the second intermediate in the aqueous cleavage of the Si-Si bond of SiH2-Si on an edge of a ten-atom cage cut from silicon and capped with H, as on a (100) face (a cluster model of silicon) by HF2⁻ with NH4⁺ (3 further explicit waters, etchant at 1 mol/L, its parts already together, associative path; at this point: with the bond broken and a new group on the center) was studied in ωB97M-V/SMD//B3LYP-D4, where its IAO charge on the central Si atom equals 0.93 e, its IAO charge on the leaving Si equals -0.39 e and its new-bond Si–F Wiberg index equals 0.59.
Within ωB97M-V/SMD//B3LYP-D4, TS2 of Si-Ge bond cleavage in the SiGe model cluster Si(GeH3)2(OH)-GeH3 under aqueous acid hydrolysis with H3O⁺ (3 further explicit waters, etchant at 1 mol/L, direct path with no adduct; at this point: 3 H transfers) is found to have an IAO charge on the central Si atom of 1.08 e and an IAO charge on the leaving Ge of -0.24 e.
Within ωB97M-V/SMD//B3LYP-D4, the fourth transition state in the aqueous cleavage of the Si-Ge bond of SiH-Ge at a corner of a ten-atom cage cut from silicon and capped with H, as on a (111) face, with Si elsewhere (a cluster model of SiGe) by F⁻ (3 further explicit waters, etchant at 1 mol/L, associative path; at this point: H transfer) is found to have an IAO charge on the central Si atom of 0.74 e and an IAO charge on the leaving Ge of -0.19 e.
Within ωB97M-V/SMD//B3LYP-D4, the INT2 structure on the aqueous-phase pathway for Si–Ge scission of Si(OH)3-Ge(SiH3)3 (a molecular model of SiGe) by the HF2⁻ anion (3 further explicit waters, etchant at 1 mol/L, associative path; at this point: with the bond broken and a new group on the center) is found to have an IAO charge on the central Si atom of 1.99 e, an IAO charge on the leaving Ge of -0.59 e and a new-bond Si–F Wiberg index of 0.61.
the second intermediate in the aqueous cleavage of the Si-Si bond of SiHF-Si on an edge of a ten-atom cage cut from silicon and capped with H, as on a (100) face (a cluster model of silicon) by OH⁻ with N(CH3)4⁺ (3 further explicit waters, etchant at 1 mol/L, its parts already together, associative path; at this point: with the bond broken and a new group on the center) was studied in ωB97M-V/SMD//B3LYP-D4, where its IAO charge on the central Si atom equals 1.28 e, its IAO charge on the leaving Si equals -0.40 e and its new-bond Si–O Wiberg index equals 0.78.
Within ωB97M-V/SMD//B3LYP-D4, the fourth transition structure for aqueous-phase cleavage of Si-Ge in SiH2(GeH3)-GeH3 by HF2⁻ ion, as a cluster model of SiGe (4 further explicit waters, etchant at 1 mol/L, associative path; at this point: H transfer) is found to have an IAO charge on the central Si atom of 0.99 e and an IAO charge on the leaving Ge of -0.19 e.
the intermediate in the aqueous cleavage of the Si-C bond of SiH-CH2 at a corner of the cage Si4(CH2)6, whose other corners bear H (a cluster model of SiC) by OH⁻ (3 further explicit waters, etchant at 1 mol/L, direct path with no adduct; at this point: with the bond broken and a new group on the center) was studied in ωB97M-V/SMD//B3LYP-D4, where its IAO charge on the central Si atom equals 1.41 e, its IAO charge on the leaving C equals -1.20 e and its new-bond Si–O Wiberg index equals 0.73.
Within ωB97M-V/SMD//B3LYP-D4, the third transition state in the aqueous cleavage of the Si-Si bond of SiH(OH)2-SiH3 (a cluster model of silicon) by HF with H3O⁺ (3 further explicit waters, etchant at 1 mol/L, its parts already together, associative path; at this point: 3 H transfers) is found to have an IAO charge on the central Si atom of 1.77 e and an IAO charge on the leaving Si of -0.18 e.
Within ωB97M-V/SMD//B3LYP-D4, the third transition state in the aqueous cleavage of the Si-Si bond of Si(OH)3-Si(SiH3)3 (a cluster model of silicon) by F⁻ (3 further explicit waters, etchant at 1 mol/L, associative path; at this point: H transfer) is found to have an IAO charge on the central Si atom of 1.96 e and an IAO charge on the leaving Si of -0.33 e.
the third transition state in the aqueous cleavage of the Si-Si bond of SiH2(OH)-SiH3 (a cluster model of silicon) by OH⁻ with N(CH3)4⁺ (3 further explicit waters, etchant at 1 mol/L, its parts already together, associative path; at this point: H transfer) was studied in ωB97M-V/SMD//B3LYP-D4, where its IAO charge on the central Si atom equals 1.34 e and its IAO charge on the leaving Si equals -0.06 e.
intermediate II of the aqueous-phase acid hydrolysis of Si–Ge in Si(OH)3–GeH3 (SiGe cluster) with H3O⁺ (3 further explicit waters, etchant at 1 mol/L, associative path; at this point: with the bond broken and a new group on the center) was studied in ωB97M-V/SMD//B3LYP-D4, where its IAO charge on the central Si atom equals 1.98 e and its IAO charge on the leaving Ge equals -0.33 e.
Within ωB97M-V/SMD//B3LYP-D4, the second intermediate in the aqueous cleavage of the Si-Si bond of Si(OH)3-Si(OH)3 (a cluster model of silicon) by water (3 further explicit waters, in pure water, associative path; at this point: with the bond broken and a new group on the center) is found to have an IAO charge on the central Si atom of 1.94 e and an IAO charge on the leaving Si of 0.93 e.